According to r2SCAN meta-GGA, PdRuO₄ in P2₁/c has an energy above hull of 0.0 meV/atom, a cohesive energy of 4.48 eV/atom and a density of 7.09 g/cm³.
According to r2SCAN+U, Cd₂Mn₃O₈ in C2/m has a field gradient Vzz (Cd) of -5.98 ×10²¹ V/m² and a field gradient's asymmetry (Cd) of 0.12.
According to r2SCAN+U, K2CoWO2(PO4)2 in P41212 has an electron mass (in the ab plane) of 16 m_e and an electron mass (along c) of 14 m_e.
At the r2SCAN meta-GGA level, Y₂MgNi₂ in Cmmm shows a field gradient Vzz (Y) of 1.78 ×10²¹ V/m², a field gradient's asymmetry (Y) of 0.99, a field gradient Vzz (Mg) of -1.49 ×10²¹ V/m², a field gradient's asymmetry (Mg) of 0.31, a quadrupole coupling size (Mg) of 7.16 MHz and a highest NQR line (Mg) of 2.11 MHz.
According to r2SCAN meta-GGA, HfTi₃Ru₂ in P4/mmm has a colour CIELAB (L*) of 79, a colour CIELAB (a*) of 3, a colour CIELAB (b*) of -1 and a colour CIELAB (C*) of 3.
At the r2SCAN+rVV10 shifted to the HSE06 gap level, FeC₆O₂N₆H₈ in C2/m shows a refractive index at long wavelengths of 1.65, an electronic permittivity of 2.72, a refractive index at 589 nm of 1.67, a birefringence at long wavelengths of 0.402, a birefringence at 589 nm of 0.430 and a Abbe number of 42.
According to r2SCAN meta-GGA, Hf4C3P in R-3m has a field gradient Vzz (P) of -0.75 ×10²¹ V/m² and a field gradient's asymmetry (P) of 0.00.
At the r2SCAN meta-GGA level, Pt₅Ga in Cmmm shows a permittivity at 633 nm (ε1) of -11 and a permittivity at 633 nm (ε2) of 33.
At the r2SCAN meta-GGA level, Fr₂RbCmF₆ in Fm-3m shows a field gradient Vzz (Fr) of 0.00 ×10²¹ V/m², a field gradient Vzz (Rb) of 0.00 ×10²¹ V/m², a field gradient Vzz (Cm) of 0.00 ×10²¹ V/m², a field gradient Vzz (F) of -0.172 ×10²¹ V/m² and a field gradient's asymmetry (F) of 0.00.
At the r2SCAN meta-GGA level, CaIrZnSi₂ in I-4m2 shows a volume of 16.9 Å³/atom.
According to r2SCAN+rVV10, iron monoantimonide in Pmma has a magnetisation of 0.79 T and a spin polarisation at Fermi level of -14 %.
According to r2SCAN shifted to the HSE06 gap, Ba(O₂)₃ in C2/c has a refractive index at long wavelengths of 2.12, an electronic permittivity of 4.49, a refractive index at 589 nm of 1.17, a birefringence at long wavelengths of 0.381, a birefringence at 589 nm of 0.700 and an onset of direct absorption at 1 per μm of 1.32 eV.